Task: estimate the rev-vdW-DF2 result for interstitial oxygen just below the aluminum-terminated (001) surface of θ-phase CuAl₂ (least tightly bound of 4 adsorbed O per cell (5.5 per nm²), incorporated at its most favorable site 2.15 to 4.3 Å into the slab, with the others kept on the surface) (remark: this method missed its lab check on pure metals).
Answer: energy relative to the adsorbed state O* 1.01 eV

Q: What does BEEF-vdW on rescaled rev-vdW-DF2 geometries give for subsurface interstitial O under the Al-terminated Al3Ti(110) surface (the most weakly bound atom of an adsorbed layer of 10.0 O atoms/nm² (7 per cell), with the others left on the surface, most stable site 2.15 to 5 Å deep) (remark: the same calculation in rev-vdW-DF2 missed its lab check on pure metals; the layer reconstructs the surface, and other reconstructions may be lower; reference state: metastable, as a structure with one of the layer's atoms under the surface lies lower)?
A: The energy relative to the adsorbed state O* is 1.65 eV.

Q: What does RPBE on rescaled rev-vdW-DF2 geometries give for subsurface interstitial O under the Al-terminated γ-TiAl(110) surface (indices of the four-atom cell, the most weakly bound atom of an adsorbed layer of 4.4 O atoms/nm² (3 per cell), with the others left on the surface, most stable site up to 2.15 Å deep) (remark: the same calculation in rev-vdW-DF2 missed its lab check on pure metals)?
A: The energy relative to the adsorbed state O* is 0.77 eV.